DFT results

* Pb2TiZr2C2 (space group R-3m), (0001)-oriented surface, slab: large: learned potential, on a structure that it relaxed and DFT didn't adsorption energy of OH by a learned potential, on a structure that it relaxed and DFT didn't 0.83 eV
* HfZr2Au2N2 (space group R-3m), (0001) surface, slab: large: learned potential, on a structure that it relaxed and DFT didn't adsorption energy of OH by a learned potential, on a structure that it relaxed and DFT didn't 0.50 eV
* Pt2Se3 (space group R-3m), (0001)-oriented surface, slab: large: learned potential, on a structure that it relaxed and DFT didn't adsorption energy of OH by a learned potential, on a structure that it relaxed and DFT didn't 1.96 eV, adsorption energy of CH3 by a learned potential, on a structure that it relaxed and DFT didn't 1.42 eV, adsorption energy of OH less that of CH3 by a learned potential, on a structure that it relaxed and DFT didn't 0.55 eV